Simulation summary

At the ωB97M-V/SMD//B3LYP-D4 with no outer waters level, [Cd(C6H4O2)(OH)(H2O)]⁻(aq) (roughly tetrahedral, singlet, ligand bound by 2 phenolic O; ligand, in any protonation state: catecholate) shows a lowest Wiberg bond order from Cd to the ligand's phenolic O of 0.15, a highest Wiberg bond order from Cd to the ligand's phenolic O of 0.20, a bond order between cadmium and coordinated OH⁻ from Wiberg analysis of 0.32 and a cadmium–water Wiberg bond order (WBO) of 0.04.